Si(100)-(2×1), with one OH and one H on each dimer, and every OH on the same side of the row, after 3.4 exchanges per nm² of OH for Cl, one impact of a neutral 25 eV Ar atom, incident along the normal, on a line that passes 1.39 Å from Cl 1.9 Å above the top and 1.74 Å from Si 0.1 Å below the top, slab at 0 K by r2SCAN molecular dynamics (remark: one trajectory, not a mean) => kinetic energy of the remaining atoms at the end of the simulation (533 fs) 5.83 eV, increase in potential energy at the end of the 533 fs run 7.01 eV, energy lost to the surrounding solid (modeled as damping) by the end of the simulation at 533 fs 10.42 eV